TaNi2Cu (space group I-4m2) / r²SCAN (remark: doubtful) / ω_p ∥ c: 1.890 eV
Ta3Cu2 (space group I4/mmm) / r²SCAN (remark: doubtful) / ω_p ∥ c: 2.576 eV
BaPdNiGa (space group R3m) / r²SCAN (remark: doubtful) / ω_p ∥ c: 1.919 eV
Ca₂YMg₃ (space group P4/mmm) / GGA-PBEsol (remark: doubtful) / ω_p ∥ c: 3.429 eV
RuCoNiAl3 (space group P4mm), +2% biaxial strain in the (001) plane, other dimensions held / r²SCAN (remark: doubtful) / ω_p ∥ c: 3.424 eV
LuZnGa₃ (space group I4mm), fixed LaZnGa₃ cell / r²SCAN (remark: doubtful) / ω_p ∥ c: 3.743 eV
TiAgCu₂ (space group I4/mmm), fixed TiRhCu₂ cell / GGA-PBEsol (remark: doubtful) / ω_p ∥ c: 2.039 eV
BaRhIrAl₂ (space group I4̄m2) / r²SCAN (remark: doubtful) / ω_p ∥ c: 2.251 eV / ρλ product along [001]: 44.80 10⁻¹⁶ Ω m²
SrPtCuZn (space group R3m) / GGA-PBEsol (remark: doubtful) / ω_p ∥ c: 2.760 eV
BaPdAlGa (space group R3m), fixed BaPdZnGa cell / r²SCAN (remark: doubtful) / ω_p ∥ c: 3.009 eV / ρλ product along [001]: 17.34 10⁻¹⁶ Ω m²
Zr₂VIn (space group P4/mmm), fixed Zr₂TaIn cell / GGA-PBEsol / ω_p ∥ c: 2.327 eV / (ρλ)_avg over directions: 16.09 10⁻¹⁶ Ω m² / product of resistivity and electron mean free path in the ab plane: 13.19 10⁻¹⁶ Ω m² / ρλ product along [001]: 28.78 10⁻¹⁶ Ω m²
HfPdZn₂ (space group P4/mmm) / r²SCAN (remark: doubtful) / ω_p ∥ c: 4.126 eV
ZrPtPdZn (space group I4̄m2) / GGA-PBEsol (remark: doubtful: two programs disagree under PBEsol) / ω_p ∥ c: 1.099 eV / ρλ product along [001]: 95.18 10⁻¹⁶ Ω m²
Ti₂IrN (space group R3̄m) / r²SCAN (remark: doubtful) / ω_p ∥ c: 3.158 eV
LuZr4 (space group I4/m), on the lattice of ScZr4 / r²SCAN (remark: doubtful) / ω_p ∥ c: 4.825 eV / ρλ product along [001]: 8.089 10⁻¹⁶ Ω m²
BaAlIn₃ (space group I4mm), fixed BaMgIn₃ cell / r²SCAN (remark: doubtful) / ω_p ∥ c: 2.247 eV
MoRu (space group P4/nmm) / GGA-PBEsol (remark: doubtful) / ω_p ∥ c: 4.146 eV / ρλ product along [001]: 11.20 10⁻¹⁶ Ω m²
BaSrPtSi (space group R3m), fixed BaSrPtGe cell / r²SCAN (remark: doubtful: two programs disagree under PBEsol) / ω_p ∥ c: 0.538 eV / ρλ product along [001]: 327.1 10⁻¹⁶ Ω m²
Zr5Li (space group P4/mmm) / GGA-PBEsol (remark: doubtful) / ω_p ∥ c: 2.823 eV
YTi₂ (space group R3̄m), fixed YSc₂ cell / GGA-PBEsol (remark: doubtful) / ω_p ∥ c: 2.092 eV
ScY₃Ag₂ (space group P4/mmm) / r²SCAN (remark: doubtful) / ω_p ∥ c: 1.895 eV
Y₂TiNbSi₂ (space group P4̄m2) / GGA-PBEsol (remark: doubtful: the cells may be in different spin or electronic states, so their differences needn't come from the stated change) / ω_p ∥ c: 2.102 eV
Ti₂Mo₂Rh (space group I4/mmm) / r²SCAN (remark: doubtful) / ω_p ∥ c: 2.317 eV / ρλ product along [001]: 59.17 10⁻¹⁶ Ω m²
MgMoAu₂ (space group P4/mmm), fixed MgMoIr₂ cell / GGA-PBEsol (remark: doubtful) / ω_p ∥ c: 3.626 eV